Q: What does r2SCAN+rVV10 give for InAlBi2 (Pna21)?
A: The net moment is 0.00 μB per atom.

Task: estimate the r²SCAN result for tetragonal AlInMg₂Er₂La₂ (No. 115) (remark: 4f moments left out).
Answer: net moment 0.00 μB per atom

Task: estimate the r²SCAN result for K5BaNb6O18 (Immm).
Answer: net moment 0.00 μB per atom

Q: What does r²SCAN give for rhombohedral indium tin oxide In₄Sn₃O₁₂ (No. 146)?
A: The net moment is 0.00 μB per atom.

Q: What does r²SCAN give for orthorhombic holmium copper oxide Ho₂CuO₄ (No. 64) (remark: 4f moments left out)?
A: The net moment is 0.00 μB per atom.

Q: What does r²SCAN give for monoclinic palladium gold gallium oxide Pd₂AuGaO₅ (No. 6)?
A: The net moment is 0.00 μB per atom.

Q: What does r2SCAN+U give for Ni2Ga2O5 (P4/mmm) (remark: the magnetic order is undecided)?
A: The net moment is 0.00 μB per atom.

Task: estimate the r2SCAN+rVV10 result for rhombohedral cobalt diselenide (CoSe₂) (No. 166).
Answer: net moment 0.00 μB per atom

Task: estimate the HSE06 result for Cs3CoFe3O8 (P3m1).
Answer: net moment 0.00 μB per atom

Task: estimate the r2SCAN+rVV10 result for tetragonal intermetallic AgGaSn₂Bi₄ (No. 139).
Answer: net moment 0.00 μB per atom

Q: What does r2SCAN+rVV10 give for triclinic Al₂GeSiTe₆ (No. 1)?
A: The net moment is 0.00 μB per atom.

Q: What does r²SCAN give for CuBSeS (I212121)?
A: The net moment is 0.00 μB per atom.

Q: What does r2SCAN+U+rVV10 give for VO(NO3)2 (I4/mcm)?
A: The net moment is 0.00 μB per atom.

Q: What does r2SCANh give for trigonal bismuth uranate (Bi₂UO₆) (No. 164)?
A: The net moment is 0.00 μB per atom.

Q: What does HSE06 give for rhombohedral sodium manganese aluminum oxide NaMn₃AlO₈ (No. 166) (remark: the magnetic order is undecided)?
A: The net moment is 0.69 μB per atom.

Q: What does r2SCAN+U+rVV10 give for Cu7Ni2H6Si12CO38 (P-1) (remark: the magnetic order is undecided)?
A: The net moment is 0.14 μB per atom.